Calculated properties

Task: estimate the r²SCAN + Boltzmann transport with a constant mean free path result for Sr3Ir4Sn4 in I-43m, No. 217 (r2SCAN-relaxed structure) (remark: not checked against measurements).
Answer: transverse orbital magnetoresistance Δρ/ρ (averaged over three axes, with field times mean free path at 100 T nm) 2.2 %, transverse orbital magnetoresistance Δρ/ρ (averaged over three axes, with field times mean free path at 1000 T nm) 74 %, longitudinal orbital magnetoresistance Δρ/ρ (averaged over three axes, with field times mean free path at 100 T nm) 1.5 % and longitudinal orbital magnetoresistance Δρ/ρ (averaged over three axes, with field times mean free path at 1000 T nm) 27 %

Q: What does HSE06 + Boltzmann transport with a constant mean free path give for Ni2In3 in P-3m1, No. 164 (r2SCAN-relaxed structure) (remark: not checked against measurements)?
A: The transverse orbital magnetoresistance Δρ/ρ (averaged over three axes, with field times mean free path at 100 T nm) is 0.98 %, the transverse orbital magnetoresistance Δρ/ρ (averaged over three axes, with field times mean free path at 1000 T nm) is 30 %, the longitudinal orbital magnetoresistance Δρ/ρ (averaged over three axes, with field times mean free path at 100 T nm) is 0.45 % and the longitudinal orbital magnetoresistance Δρ/ρ (averaged over three axes, with field times mean free path at 1000 T nm) is 9.1 %.

Task: estimate the PBEsol + Boltzmann transport with a constant mean free path result for Ca2Cu6P5 in I4/mmm (r2SCAN structure) (remark: not checked against measurements).
Answer: transverse orbital magnetoresistance Δρ/ρ (averaged over three axes, with field times mean free path at 100 T nm) 3.6 %, transverse orbital magnetoresistance Δρ/ρ (averaged over three axes, with field times mean free path at 1000 T nm) 80 %, longitudinal orbital magnetoresistance Δρ/ρ (averaged over three axes, with field times mean free path at 100 T nm) 0.87 % and longitudinal orbital magnetoresistance Δρ/ρ (averaged over three axes, with field times mean free path at 1000 T nm) 17 %

Q: What does LAK + Boltzmann transport with a constant mean free path give for BiPd2O4 in P-1, No. 2 (r2SCAN-relaxed structure, a < b < c) (remark: not checked against measurements; it has a gap, or nearly one, in some functional, so may be no metal)?
A: The transverse orbital magnetoresistance Δρ/ρ (averaged over three axes, with field times mean free path at 100 T nm) is 1.8 %, the transverse orbital magnetoresistance Δρ/ρ (averaged over three axes, with field times mean free path at 1000 T nm) is 52 %, the longitudinal orbital magnetoresistance Δρ/ρ (averaged over three axes, with field times mean free path at 100 T nm) is 0.93 % and the longitudinal orbital magnetoresistance Δρ/ρ (averaged over three axes, with field times mean free path at 1000 T nm) is 20 %.

Q: What does PBEsol + Boltzmann transport with a constant mean free path give for LuRu3B2 in P6/mmm, No. 191 (r2SCAN-relaxed structure) (remark: not checked against measurements)?
A: The transverse orbital magnetoresistance Δρ/ρ (averaged over three axes, with field times mean free path at 100 T nm) is 1.7 %, the transverse orbital magnetoresistance Δρ/ρ (averaged over three axes, with field times mean free path at 1000 T nm) is 38 %, the longitudinal orbital magnetoresistance Δρ/ρ (averaged over three axes, with field times mean free path at 100 T nm) is 0.93 % and the longitudinal orbital magnetoresistance Δρ/ρ (averaged over three axes, with field times mean free path at 1000 T nm) is 17 %.

Task: estimate the PBEsol + Boltzmann transport with a constant mean free path result for Li2Ga in Cmcm, No. 63 (crystal structure from r2SCAN, cell edges c, a, b in order of increasing length) (remark: not checked against measurements).
Answer: transverse orbital magnetoresistance Δρ/ρ (averaged over three axes, with field times mean free path at 100 T nm) 1.3 %, transverse orbital magnetoresistance Δρ/ρ (averaged over three axes, with field times mean free path at 1000 T nm) 24 %, longitudinal orbital magnetoresistance Δρ/ρ (averaged over three axes, with field times mean free path at 100 T nm) 0.26 % and longitudinal orbital magnetoresistance Δρ/ρ (averaged over three axes, with field times mean free path at 1000 T nm) 7.7 %

Q: What does PBEsol + Boltzmann transport with a constant mean free path give for rhombohedral Ni3S2 (r2SCAN-relaxed structure) (remark: not checked against measurements)?
A: The transverse orbital magnetoresistance Δρ/ρ (averaged over three axes, with field times mean free path at 100 T nm) is 0.37 %, the transverse orbital magnetoresistance Δρ/ρ (averaged over three axes, with field times mean free path at 1000 T nm) is 18 %, the longitudinal orbital magnetoresistance Δρ/ρ (averaged over three axes, with field times mean free path at 100 T nm) is 0.094 % and the longitudinal orbital magnetoresistance Δρ/ρ (averaged over three axes, with field times mean free path at 1000 T nm) is 3.8 %.

Q: What does r²SCAN+SOC + Boltzmann transport with a constant mean free path give for LuCuSn in P63mc (r2SCAN structure) (remark: not checked against measurements)?
A: The transverse orbital magnetoresistance Δρ/ρ (averaged over three axes, with field times mean free path at 100 T nm) is 0.96 %, the transverse orbital magnetoresistance Δρ/ρ (averaged over three axes, with field times mean free path at 1000 T nm) is 64 %, the longitudinal orbital magnetoresistance Δρ/ρ (averaged over three axes, with field times mean free path at 100 T nm) is 0.15 % and the longitudinal orbital magnetoresistance Δρ/ρ (averaged over three axes, with field times mean free path at 1000 T nm) is 5.0 %.

Task: estimate the LAK + Boltzmann transport with a constant mean free path result for CaPtSb in Pnma, No. 62 (geometry optimized at the r²SCAN level, axis convention b < a < c) (remark: not checked against measurements).
Answer: transverse orbital magnetoresistance Δρ/ρ (averaged over three axes, with field times mean free path at 100 T nm) 2.0 %, transverse orbital magnetoresistance Δρ/ρ (averaged over three axes, with field times mean free path at 1000 T nm) 46 %, longitudinal orbital magnetoresistance Δρ/ρ (averaged over three axes, with field times mean free path at 100 T nm) 1.0 % and longitudinal orbital magnetoresistance Δρ/ρ (averaged over three axes, with field times mean free path at 1000 T nm) 22 %

Q: What does r²SCAN + Boltzmann transport with a constant mean free path give for Lu3Ni8Al in P63/mmc, No. 194 (r2SCAN-relaxed structure) (remark: not checked against measurements)?
A: The transverse orbital magnetoresistance Δρ/ρ (averaged over three axes, with field times mean free path at 100 T nm) is 4.9 %, the transverse orbital magnetoresistance Δρ/ρ (averaged over three axes, with field times mean free path at 1000 T nm) is 88 %, the longitudinal orbital magnetoresistance Δρ/ρ (averaged over three axes, with field times mean free path at 100 T nm) is 2.5 % and the longitudinal orbital magnetoresistance Δρ/ρ (averaged over three axes, with field times mean free path at 1000 T nm) is 29 %.

Q: What does LAK + Boltzmann transport with a constant mean free path give for TaRhP in Pnma, No. 62 (geometry optimized at the r²SCAN level, axis convention b < a < c) (remark: not checked against measurements)?
A: The transverse orbital magnetoresistance Δρ/ρ (averaged over three axes, with field times mean free path at 100 T nm) is 2.2 %, the transverse orbital magnetoresistance Δρ/ρ (averaged over three axes, with field times mean free path at 1000 T nm) is 57 %, the longitudinal orbital magnetoresistance Δρ/ρ (averaged over three axes, with field times mean free path at 100 T nm) is 1.7 % and the longitudinal orbital magnetoresistance Δρ/ρ (averaged over three axes, with field times mean free path at 1000 T nm) is 38 %.

Q: What does PBEsol + Boltzmann transport with a constant mean free path give for Li4RhH4 in I4/m, No. 87 (r2SCAN-relaxed structure) (remark: not checked against measurements)?
A: The transverse orbital magnetoresistance Δρ/ρ (averaged over three axes, with field times mean free path at 100 T nm) is 0.28 %, the transverse orbital magnetoresistance Δρ/ρ (averaged over three axes, with field times mean free path at 1000 T nm) is 12 %, the longitudinal orbital magnetoresistance Δρ/ρ (averaged over three axes, with field times mean free path at 100 T nm) is 0.17 % and the longitudinal orbital magnetoresistance Δρ/ρ (averaged over three axes, with field times mean free path at 1000 T nm) is 6.7 %.

Task: estimate the PBEsol + Boltzmann transport with a constant mean free path result for ZrNi2Al5 in I4/mmm, No. 139 (r2SCAN-relaxed structure) (remark: not checked against measurements).
Answer: transverse orbital magnetoresistance Δρ/ρ (averaged over three axes, with field times mean free path at 100 T nm) 1.5 %, transverse orbital magnetoresistance Δρ/ρ (averaged over three axes, with field times mean free path at 1000 T nm) 42 %, longitudinal orbital magnetoresistance Δρ/ρ (averaged over three axes, with field times mean free path at 100 T nm) 0.57 % and longitudinal orbital magnetoresistance Δρ/ρ (averaged over three axes, with field times mean free path at 1000 T nm) 16 %

Task: estimate the r²SCAN+SOC + Boltzmann transport with a constant mean free path result for NbNiB2 in Pnma, No. 62 (geometry optimized at the r²SCAN level, axis convention b < a < c) (remark: not checked against measurements).
Answer: transverse orbital magnetoresistance Δρ/ρ (averaged over three axes, with field times mean free path at 100 T nm) 3.1 %, transverse orbital magnetoresistance Δρ/ρ (averaged over three axes, with field times mean free path at 1000 T nm) 70 %, longitudinal orbital magnetoresistance Δρ/ρ (averaged over three axes, with field times mean free path at 100 T nm) 0.59 % and longitudinal orbital magnetoresistance Δρ/ρ (averaged over three axes, with field times mean free path at 1000 T nm) 9.1 %

Task: estimate the PBEsol + Boltzmann transport with a constant mean free path result for C14 Laves phase KAu2 (r2SCAN-relaxed structure) (remark: not checked against measurements).
Answer: transverse orbital magnetoresistance Δρ/ρ (averaged over three axes, with field times mean free path at 100 T nm) 0.81 %, transverse orbital magnetoresistance Δρ/ρ (averaged over three axes, with field times mean free path at 1000 T nm) 30 %, longitudinal orbital magnetoresistance Δρ/ρ (averaged over three axes, with field times mean free path at 100 T nm) 0.24 % and longitudinal orbital magnetoresistance Δρ/ρ (averaged over three axes, with field times mean free path at 1000 T nm) 7.6 %

Task: estimate the r²SCAN + Boltzmann transport with a constant mean free path result for ScPdGa in Pnma, No. 62 (geometry optimized at the r²SCAN level, axis convention b < a < c) (remark: not checked against measurements).
Answer: transverse orbital magnetoresistance Δρ/ρ (averaged over three axes, with field times mean free path at 100 T nm) 2.3 %, transverse orbital magnetoresistance Δρ/ρ (averaged over three axes, with field times mean free path at 1000 T nm) 50 %, longitudinal orbital magnetoresistance Δρ/ρ (averaged over three axes, with field times mean free path at 100 T nm) 1.0 % and longitudinal orbital magnetoresistance Δρ/ρ (averaged over three axes, with field times mean free path at 1000 T nm) 17 %